DFT results

crystal, symmetry, case, theory, remark, result
diamond cubic Si, Fd-3m, "N on Si's site, charge 0, spin 1/2, about C3v symmetry, nucleus: Si with 4 Si at 2.35 Å, 3.73 Å from the atom with the most spin, mean of 3 alike", PBEsol on HSE06 geometries, -, Voronoi atomic spin population ρ 0.034 electrons
3C-carborundum, -, "boron substitutional on silicon, 3C polytype, charge 0, spin 1/2, about C3v symmetry, nucleus: Si with 4 C at 1.89 Å, 4.65 Å from the atom with the most spin, mean of 3 alike", HSE06 hybrid DFT, -, Voronoi atomic spin population ρ 0.005 electrons; atomic p spin population ρp (PAW sphere) 0.002 electrons; d-orbital spin population in the atom's PAW sphere 0.001 electrons
β-trisilicon tetranitride, -, "manganese substitutional on silicon, charge +1, spin 1, about Cs symmetry, nucleus: Si with 4 N at 1.72 to 1.76 Å, 3.09 Å from the atom with the most spin, mean of 2 alike", DD-PBE0 on HSE06 geometries, -, Voronoi atomic spin population ρ 0.007 electrons
HfO2, Pca21, "C on O's site, charge +1, spin 1/2, on the O site with 4 Hf at a mean 2.18 Å, about C1 symmetry, nucleus: Hf with 6 O at 2.05 to 2.25 Å and 1 C at 2.36 Å, 2.36 Å from the atom with the most spin", PBEsol on HSE06 geometries, the electron may be partly the host's own, Voronoi atomic spin population ρ 0.056 electrons